Computed values

DFT (r2SCAN) run on Zn₈Au₂Ir in Immm finished: bulk modulus K = 123 GPa
DFT (r2SCAN) run on ordered SrMg₀.₅Zn₁.₅ in Imm2 finished: elastic constant C11 = 41.4 GPa, elastic constant C12 = 26.0 GPa, elastic constant C13 = 28.8 GPa, elastic constant C22 = 43.9 GPa, elastic constant C23 = 29.7 GPa, elastic constant C33 = 52.7 GPa